crystal & symmetry & method & formation energy [eV per atom] \\
\hline
Mo$_{8}$Zn$_{7}$LiO$_{32}$ & C2 & DFT-r2SCAN & -2.0 \\
Ba3Zr2O7 & I4/mmm & DFT-r2SCAN & -3.5 \\